Computed values

* tetragonal ZrTiN2 (No. 141), point defect Zr_Ti^×, 32-atom cell, from the pure elements: r2SCAN meta-GGA formation energy -0.05 eV
* tetragonal ScZr2ZnN (No. 123), point defect O_i^×, 30-atom cell, from the pure elements: DFT (PBEsol) formation energy -4.29 eV
* In2Ga3Al2N7 (Cm), neutral N vacancy (next to 3 Ga and 1 In), 42-atom cell, from the pure elements: PET-OMat-S (machine-learned potential) formation energy 2.03 eV
* rhombohedral BaAg3Te3 (No. 148), point defect V_Ba^×, 28-atom cell, from the pure elements: HSE06 hybrid DFT (remark: doubtful: it includes the strain energy of another functional's geometry) formation energy 5.41 eV